First-principles data

Compound; Symmetry; Case; Functional; Remark; VBM depth below vacuum [eV]
(100)-oriented orthorhombic Ba2ZrF8 surface; #62; top layer Ba, then 2 F, from the bulk band edges; HSE06; -; 8.90
(110)-oriented orthorhombic ZnGaON surface; #29; top layer ZnO, then GaN, from the bulk band edges; HSE06; -; 6.58
monoclinic InVO4; C2/m; (001) surface, ending in O over V, from the bulk band edges; r2SCAN; -; 8.49
(001)-oriented tetragonal Ag3Hg2In3Te8 surface; #81; top layer half a layer of Hg, then 2 Te, from the bulk band edges; r²SCAN+rVV10; -; 4.90
(100)-oriented cubic antiperovskite Ca3SiO surface; -; top layer half a layer of Ca2O, then CaSi, from the bulk band edges; HSE06; The ionisation energy lies outside the usual range, so it may be wrong; 1.53
(110)-oriented orthorhombic SrSi2O5 surface; #64; top layer half a layer of Si2O4, then SrSiO3, SrSiO3 and Si2O4, from the bulk band edges; r2SCAN; -; 6.91
BaRh2Ge4S6; Pbca; (100) surface, ending in S over Ge, from the bulk band edges; r2SCAN; -; 5.36
BaC2; C2/c; (111) surface, ending in C over Ba, from the bulk band edges; HSE06; -; 5.49